Computed values

HSE06 gives SrV2PdS8 (P-3) a conduction-band effective mass of 0.73 mₑ.
HSE06 gives CdIn2O6Sn (R-3) a calculated smallest valence-to-conduction band gap at the same k-point of 2.491 eV.
HSE06 gives CuPd5 (P-62m) (remark: doubtful: it includes the strain energy of another functional's geometry) an E_f of -0.03 eV atom⁻¹.
r2SCAN predicts that CrRuTaTi (P4mm) (remark: without LO-TO splitting) has a maximum zone-center phonon frequency (no LO-TO splitting) of 311 cm-1.